r²SCAN gives gallium monophosphide (space group P6_3/mmc) an E_f of 0.01 eV/atom. Measurements on GaP (cubic, F-43m) find a formation enthalpy of -102.5 kJ/mol (298 K).